Simulation summary

At the MACE-MPA-0 (machine-learned potential) level, Zn₄AlGa₃O₁₀ (Fmm2) shows a lowest optical phonon at the zone centre (negative if imaginary) of -245.0 cm⁻¹.
According to HSE03, CaHOAt (C2/m) has a mean electron effective mass of 0.26 electron masses.